Crystal; Space group; Case; Functional; Remark; Result
hexagonal AgTi3S3(0001); P6_3/mmc; thickness t = 6.7 Å; GGA-PBEsol; doubtful: it includes the strain energy of another functional's geometry; surface energy γ 1.00 J/m^2
orthorhombic CoFe3B2; Fmm2; -; r²SCAN; -; "density of states within about 0.2 eV of the Fermi energy 0.532 states/eV per atom; spin polarization near the Fermi level -57.96 %; maximum atom-resolved spin moment 2.497 μB"
trigonal AlGa4InSb6; P3m1; V_Ga^× defect (site 1 of 4), 36-atom host supercell, chemical potentials taken from the elemental phases; MACE-MPA-0 (machine-learned potential); -; defect formation enthalpy ΔH_f 1.52 eV
MnP-type nickel germanide(0 1 0); -; thickness t = 5.2 Å; vdW-DF-cx; -; work function Φ 4.38 eV
InGa3B2P6; C2; -; GGA-PBEsol; doubtful; ε_s 13.3
Au; Fm-3m; (311) surface, 3.7 Å film; GGA-PBE; -; density of states within about 0.2 eV of the Fermi energy 0.373 states/eV per atom
trigonal GeSi5(11-20); P3m1; 5.9 Å thick hydrogen-passivated film; PET-OMAD-S (machine-learned potential); -; E_surf with the bulk solid and H2 molecules as reference states 0.162 J/m^2
hexagonal Ga2SeS; P-6m2; -; PET-OMat-S+D3(BJ) (machine-learned potential); -; "Hill-averaged shear modulus G_H 22.30 GPa; VRH-averaged elastic modulus E 54.69 GPa; elastic modulus C11 107.8 GPa; elastic modulus C12 23.90 GPa; elastic modulus C13 8.56 GPa; elastic modulus C33 40.34 GPa"
rhombohedral B12AsP; R3m; -; PET-OMat-S (machine-learned potential); -; bulk modulus K 184 GPa
KNaI2; R-3m; neutral K-on-Na antisite, 28-atom cell, from the pure elements; LDA; doubtful: it includes the strain energy of another functional's geometry; defect formation enthalpy ΔH_f -0.53 eV
orthorhombic Fe2MoB4(0 0 1); Immm; thickness t = 18.8 Å; r²SCAN; doubtful: it includes the strain energy of another functional's geometry; surface energy γ 2.05 J/m^2
rhombohedral Al3GaAsSb3(11-20); R3m; thickness t = 10.8 Å; LDA; -; ionization potential 4.91 eV